formula, symmetry, theory, result
PbBiO2F, P4/nmm, "an optimally tuned hybrid (PBE-based, with a spin-orbit correction)", excess of the minimum direct energy gap over E_g as predicted by the optimally tuned hybrid 0.25 eV
KAlS2, P2_12_12_1, an optimally tuned hybrid (PBE-based), excess of the minimum direct energy gap over E_g as predicted by the optimally tuned hybrid 0.00 eV; tuned short-range exact-exchange mixing parameter 38.4 %; ⟨r²⟩ − ⟨r⟩² of the Wannier function used for tuning 2.01 Å²
BaSrThO4, Cmc2_1, "an optimally tuned hybrid (PBE-based, with a spin-orbit correction)", excess of the minimum direct energy gap over E_g as predicted by the optimally tuned hybrid 0.09 eV
KCuMoS4, I-4, "an optimally tuned hybrid (PBE-based, with a spin-orbit correction)", excess of the minimum direct energy gap over E_g as predicted by the optimally tuned hybrid 0.56 eV
Lu(CN2)F, Pmmm, "an optimally tuned hybrid (PBE-based, with a spin-orbit correction)", excess of the minimum direct energy gap over E_g as predicted by the optimally tuned hybrid 0.47 eV
lutetium oxide chloride, R-3m, "an optimally tuned hybrid (PBE-based, with a spin-orbit correction)", excess of the minimum direct energy gap over E_g as predicted by the optimally tuned hybrid 0.25 eV
TlB2F7, Pa-3, "an optimally tuned hybrid (PBE-based, with a spin-orbit correction)", excess of the minimum direct energy gap over E_g as predicted by the optimally tuned hybrid 0.00 eV
matlockite-type bismuthyl iodide, -, "an optimally tuned hybrid (PBE-based, with a spin-orbit correction)", excess of the minimum direct energy gap over E_g as predicted by the optimally tuned hybrid 0.00 eV